Q: What does r2SCAN+rVV10 give for Li substituting for Zn in MgCdZnO3 in Cm (1 in 6) (remark: doubtful: it includes the strain energy of another functional's geometry)?
A: The substitution energy is 1.32 eV.

Q: What does r²SCAN give for a C-for-N substitution (C_N) (3-fold site) in V₂SiN₂S₂ in P6̄m2, No. 187 (at a (0001) biaxial strain of -2.4% (ordered structure's axes), site fraction 1/8) (remark: doubtful: it includes the strain energy of another functional's geometry)?
A: The substitution energy is 1.64 eV.

Task: estimate the SevenNet-l3i5 (machine-learned potential) result for Pt substituting for Co in Co in Fm-3m (1 in 27).
Answer: substitution energy -0.24 eV

Task: estimate the GGA-PBEsol result for an I-for-Te substitution (I_Te) in SnGeSeTe in R3m, No. 160 (1/7 substitution).
Answer: substitution energy 0.29 eV

Task: estimate the PW91 result for a Zn-for-Ni substitution (Zn_Ni) (site 2 of 2) in Ni₄CoSi₁₀ in Immm, No. 71 (1/8 substitution) (remark: doubtful: it includes the strain energy of another functional's geometry).
Answer: substitution energy 3.04 eV

Task: estimate the DFT-LDA result for Cd substituting for Al (site 3 of 3) in GaAl3As4 in R3m (1 in 12).
Answer: substitution energy 1.55 eV

Q: What does r²SCAN give for an O-for-N substitution (O_N) (next to 1 Ge and 2 Si) in ordered Ge₁.₅Si₁.₅N₄ in P6̄, No. 174 (1/24 substitution) (remark: doubtful: the cell isn't fully relaxed)?
A: The substitution energy is 0.31 eV.

Q: What does rev-vdW-DF2 give for a Bi-for-Hf substitution (Bi_Hf) in TaHfTe₄ in P3̄m1, No. 164 (1/4 substitution)?
A: The substitution energy is 3.46 eV.

Task: estimate the BLYP result for a B-for-C substitution (B_C) in Hf₃CN₂ in P3̄m1, No. 164 (1/4 substitution) (remark: doubtful: it includes the strain energy of another functional's geometry).
Answer: substitution energy 0.89 eV

Q: What does DFT-LDA give for a Cd-for-In substitution (Cd_In) (site 1 of 3) in ordered In₁.₅Al₀.₅O₃ in R3, No. 146 (1/12 substitution) (remark: doubtful: it includes the strain energy of another functional's geometry)?
A: The substitution energy is 3.10 eV.

Task: estimate the GGA-PBE result for an Y-for-Zn substitution (Y_Zn) (site 5 of 6) in ordered Cd₀.₂₅Zn₀.₇₅O in Cm, No. 8 (1/12 substitution).
Answer: substitution energy -4.24 eV

Task: estimate the PET-OMAD-S (machine-learned potential) result for an As-for-Se substitution (As_Se) in PdSe₂ in Pbca, No. 61 (1/16 substitution) (remark: doubtful: it includes the strain energy of another functional's geometry).
Answer: substitution energy -0.18 eV

Task: estimate the GGA-PBE result for a Nb-for-W substitution (Nb_W) (site 2 of 2) in ordered W₀.₅Mo₀.₅Si₂ in P2, No. 3 (1/6 substitution) (remark: doubtful: it includes the strain energy of another functional's geometry).
Answer: substitution energy -0.99 eV

Q: What does GGA-PBEsol give for an As-for-S substitution (As_S) in InAgSSe in R3m, No. 160 (1/7 substitution)?
A: The substitution energy is 1.21 eV.

Task: estimate the revPBE result for an Au-for-Ni substitution (Au_Ni) in half-Heusler ZnNiSb (1/8 substitution) (remark: doubtful: it includes the strain energy of another functional's geometry).
Answer: substitution energy 0.43 eV

Task: estimate the GGA-PBEsol result for a Ga-for-Si substitution (Ga_Si) in Al₂SrSi₂ in P3̄m1, No. 164 (1/12 substitution).
Answer: substitution energy 0.47 eV